According to rev-vdW-DF2, an ordered monolayer of the silanetriol C11H27NO3Si (O-H* + R-Si(OH)3 → O-Si(OH)2R* + H2O, R = 11-aminoundecyl) on 4H-SiC(0001), with one OH on each top Si atom (remark: this kind of calculation missed its lab check; on the hexagonally stacked one of this polytype's two terraces; the silanes aren't cross-linked) has a surface coverage that minimizes the energy per molecule (out of 3.49, 4.07 and 4.88) of 4.07 molecules/nm². According to r2SCAN+rVV10 on rev-vdW-DF2 geometries, an ordered monolayer of the phosphonic acid C8H19O3P (R-PO(OH)2 → RPO3H* + ½ H2, R = octyl) on bare NiAl(110) (remark: this kind of calculation missed its lab check) has a coverage Γ with the lowest energy per adsorbed molecule (3.46 or 4.33) of 4.33 molecules/nm². At the r2SCAN+rVV10 on rev-vdW-DF2 geometries level, an ordered monolayer of the thiol C8H18S (R-SH → RS* + ½ H2, R = octyl) on clean β-Mo<sub>2</sub>N(001) (remark: this kind of calculation missed its lab check; r2SCAN+rVV10's magnetism here may be an artefact) shows a coverage Γ with the lowest energy per adsorbed molecule (3.69 or 5.54) of 3.69 molecules/nm². At the optB88-vdW on rev-vdW-DF2 geometries level, an ordered monolayer of the thiol C12H10S (R-SH → RS* + ½ H2, R = biphenyl-4-yl) on bare Al(111) (remark: this kind of calculation missed its lab check) shows a surface coverage that minimizes the energy per molecule (out of 3.63, 4.15 and 4.84) of 3.63 molecules/nm². At the optB88-vdW on rev-vdW-DF2 geometries level, an ordered monolayer of the carboxylic acid C5H10O2 (R-COOH → RCOO* + ½ H2, R = butyl) on clean θ-TaN(0001) slab terminated in Ta (remark: this kind of calculation missed its lab check; at one density or more, a carboxylate has bent over, and binds through its carbon too) shows a surface coverage that minimizes the energy per molecule (out of 3.84, 4.48 and 5.38) of 3.84 molecules/nm². According to BEEF-vdW on rev-vdW-DF2 geometries, an ordered monolayer of the thiol C8H18S (R-SH → RS* + H*, R = octyl, H* on a surface anion) on clean β-Ga<sub>2</sub>O<sub>3</sub>(010) (remark: this kind of calculation missed its lab check) has a surface coverage that minimizes the energy per molecule (out of 1.46, 2.91 and 4.37) of 1.46 molecules/nm². At the optB88-vdW on rev-vdW-DF2 geometries level, an ordered monolayer of the thiol C18H38S (R-SH → RS* + ½ H2, R = octadecyl) on bare Co(0001) surface (remark: this kind of calculation missed its lab check) shows a surface coverage that minimizes the energy per molecule (out of 3.81, 4.76 and 5.44) of 5.44 molecules/nm². According to r2SCAN+rVV10 on rev-vdW-DF2 geometries, an ordered monolayer of the phosphonic acid C11H25O4P (R-PO(OH)2 → RPO3H* + ½ H2, R = 11-hydroxyundecyl) on bare Rh(111) surface (remark: this kind of calculation missed its lab check) has a surface coverage that minimizes the energy per molecule (out of 3.22, 4.02 and 4.6) of 4.02 molecules/nm². At the BEEF-vdW on rev-vdW-DF2 geometries level, an ordered monolayer of the alkyne C14H26 (R-C≡CH → RCC* + ½ H2, R = dodecyl) on uncoated RuAl(110) substrate (remark: this kind of calculation missed its lab check; r2SCAN+rVV10's magnetism here may be an artefact) shows a surface coverage that minimizes the energy per molecule (out of 3.19, 3.99 and 5.32) of 3.99 molecules/nm². According to rev-vdW-DF2, an ordered monolayer of the phosphonic acid C10H6F17O3P (R-PO(OH)2 → RPO3H* + H*, R = 1H,1H,2H,2H-perfluorodecyl, H* on a surface anion) on bare tetragonal SrTiO3(001), TiO2-ended (remark: this kind of calculation missed its lab check) has a surface coverage that minimizes the energy per molecule (out of 1.65, 2.2 and 3.3) of 1.65 molecules/nm². According to r2SCAN+rVV10 on rev-vdW-DF2 geometries, an ordered monolayer of the carboxylic acid C7H5F9O2 (R-COOH → RCOO* + ½ H2, R = 1H,1H,2H,2H-perfluorohexyl) on bare Ni(111) surface (remark: this kind of calculation missed its lab check) has a surface coverage that minimizes the energy per molecule (out of 2.4, 2.75 and 3.21) of 2.40 molecules/nm². According to optB88-vdW on rev-vdW-DF2 geometries, an ordered monolayer of the alkyne C8H6 (R-C≡CH → RCC* + ½ H2, R = phenyl) on bare Ir(111) surface (remark: this kind of calculation missed its lab check) has a surface coverage that minimizes the energy per molecule (out of 3.93, 4.49 and 5.24) of 3.93 molecules/nm². According to BEEF-vdW on rev-vdW-DF2 geometries, an ordered monolayer of the alkene C14H28 (C-H* + R-CH=CH2 → C-CH2CH2R*, R = dodecyl) on H-passivated diamond(111) surface, with every outermost C atom capped by one H (remark: this kind of calculation missed its lab check) has a surface coverage that minimizes the energy per molecule (out of 3.65, 4.56 and 5.21) of 5.21 molecules/nm². According to BEEF-vdW on rev-vdW-DF2 geometries, an ordered monolayer of the thiol C11H24S (R-SH → RS* + H*, R = undecyl, H* on a surface anion) on bare AlN(10-10) (remark: this kind of calculation missed its lab check) has a surface coverage that minimizes the energy per molecule (out of 2.59, 3.24 and 4.32) of 3.24 molecules/nm². At the BEEF-vdW on rev-vdW-DF2 geometries level, an ordered monolayer of the carboxylic acid C5H10O2 (R-COOH → RCOO* + ½ H2, R = butyl) on bare Ti(0001) surface (remark: this kind of calculation missed its lab check; r2SCAN+rVV10's magnetism here may be an artefact; at one density or more, a carboxylate has bent over, and binds through its carbon too; at one density or more, without spin, though the layer may be magnetic) shows a surface coverage that minimizes the energy per molecule (out of 3.85, 4.49 and 5.39) of 3.85 molecules/nm². At the BEEF-vdW on rev-vdW-DF2 geometries level, an ordered monolayer of the phosphonic acid C11H25O4P (R-PO(OH)2 → RPO3H* + ½ H2, R = 11-hydroxyundecyl) on uncoated TiN(100) substrate (remark: this kind of calculation missed its lab check) shows a surface coverage that minimizes the energy per molecule (out of 3.2, 3.74 and 4.48) of 4.48 molecules/nm². According to rev-vdW-DF2, an ordered monolayer of the alcohol C4H10O (R-OH → RO* + ½ H2, R = butyl) on bare Pt(111) (remark: this kind of calculation missed its lab check) has a surface coverage that minimizes the energy per molecule (out of 3.75, 4.28 and 5) of 3.75 molecules/nm². At the rev-vdW-DF2 level, an ordered monolayer of the phosphonic acid C10H6F17O3P (R-PO(OH)2 → RPO3H* + ½ H2, R = 1H,1H,2H,2H-perfluorodecyl) on bare Cu(110) (remark: this kind of calculation missed its lab check) shows a surface coverage that minimizes the energy per molecule (out of 2.79, 3.19 and 3.72) of 3.72 molecules/nm². At the BEEF-vdW on rev-vdW-DF2 geometries level, an ordered monolayer of the carboxylic acid C9H18O2 (R-COOH → RCOO* + H*, R = octyl, H* on a surface anion) on uncoated RuO<sub>2</sub>(110) substrate (remark: this kind of calculation missed its lab check; r2SCAN+rVV10's magnetism here may be an artefact; at one density or more, not every molecule is bonded to the surface; at one density or more, protons moved, so the layer isn't quite the equation's product; at one density or more, without spin, though the layer may be magnetic) shows a surface coverage that minimizes the energy per molecule (out of 2.55, 3.4 and 5.1) of 2.55 molecules/nm². According to r2SCAN+rVV10 on rev-vdW-DF2 geometries, an ordered monolayer of the phosphonic acid C6H2F5O3P (R-PO(OH)2 → RPO3H* + H*, R = pentafluorophenyl, H* on a surface anion) on bare monoclinic HfO2(001) (remark: this kind of calculation missed its lab check; at one density or more, protons moved, so the layer isn't quite the equation's product; at one density or more, includes a rearrangement of the surface; at one density or more, the reference surface relaxed to a lower form) has a surface coverage that minimizes the energy per molecule (out of 1.9, 2.53 and 3.79) of 1.90 molecules/nm². At the BEEF-vdW on rev-vdW-DF2 geometries level, an ordered monolayer of the thiol C12H26S (R-SH → RS* + H*, R = dodecyl, H* on a surface anion) on hexagonal La<sub>2</sub>O<sub>3</sub>, clean (0001) surface (remark: this kind of calculation missed its lab check; at one density or more, includes a rearrangement of the surface) shows a surface coverage that minimizes the energy per molecule (out of 2.99, 3.74 and 4.99) of 3.74 molecules/nm². According to BEEF-vdW on rev-vdW-DF2 geometries, an ordered monolayer of the amine C10H6F17N (R-NH2 → RNH2*, R = 1H,1H,2H,2H-perfluorodecyl) on bare Ag(111) (remark: this kind of calculation missed its lab check) has a surface coverage that minimizes the energy per molecule (out of 2.32, 2.78 and 3.47) of 3.47 molecules/nm². At the optB88-vdW on rev-vdW-DF2 geometries level, an ordered monolayer of the alkene C12H7F17 (Si-H* + R-CH=CH2 → Si-CH2CH2R*, R = 1H,1H,2H,2H-perfluorodecyl) on (110) face of Si with one Si–H bond per top-layer atom (remark: this kind of calculation missed its lab check) shows a coverage Γ with the lowest energy per adsorbed molecule (2.39 or 3.19) of 3.19 molecules/nm². At the BEEF-vdW on rev-vdW-DF2 geometries level, an ordered monolayer of the carboxylic acid C13H10O2 (R-COOH → RCOO* + ½ H2, R = biphenyl-4-yl) on bare Ta(110) surface (remark: this kind of calculation missed its lab check; at one density or more, a carboxylate has bent over, and binds through its carbon too) shows a surface coverage that minimizes the energy per molecule (out of 3.72, 4.35 and 5.21) of 3.72 molecules/nm².